r2SCAN+SOC gives Pt9In2Bi (P4/mmm) an electronic DOS in a window of about ±0.4 eV centered on the Fermi energy of 0.450 states/eV per atom.
r2SCAN+rVV10 gives neutral antisite B on the Ni sublattice in NiB (nickel monoboride) (C2/c) (32-atom cell, B-rich) a formation energy of 1.7 eV.